First-principles data

Crystal	Symmetry	System	Theory	Remark	Work function [eV]	lab value
Pd1 Pt1 Te2	C2/m, #12	(001)-oriented surface, 6.8 Å film	DFT (PBEsol)	-	4.5	-
Cu4 Pt1	R3̄m, #166	(101̄1)-oriented surface, 6.8 Å film	r2SCAN meta-GGA	-	4.7	-
Si2 V1 Y1	Pmc2₁, #26	(010)-oriented surface, 10.8 Å film	DFT (PBEsol)	-	3.2	-
In1 Se4 V1	Pmn2₁, #31	atomically thin sheet, 2 layers	PBE+D3(BJ)	doubtful	5.4	-
Hf1 Nb1 O4	I4₁/a, #88	(001)-oriented surface, 5.2 Å film	r2SCAN meta-GGA	-	3.7	-
Ge2 Si2 Ti1 Zr1	C2, #5	(100)-oriented surface, 4.4 Å film	DFT (PBE)	-	4.1	-
Na2Pt	P63/mmc	(10-10) surface, 8.5 Å film	DFT (PBE)	-	2.2	-
Al1 Pt1	P4/mmm, #123	(110)-oriented surface, 9.1 Å film	DFT (PBE)	-	4.8	-
bcc niobium	-	(001)-oriented surface, 19.6 Å film	MS2	-	3.7	work function = 4.02 eV (bcc, single crystal, (001) face)
S4 Sn1 Zr1	P2/m, #10	atomically thin sheet, 4 layers	DFT (PBEsol)	-	6.5	-
HfTi3N2	Amm2	(010) surface, 13.9 Å film	rev-vdW-DF2	-	3.7	-
Cd1 Mg2 O4 Zn1	Amm2, #38	(010)-oriented surface, 4.0 Å film	r2SCAN meta-GGA	-	4.9	-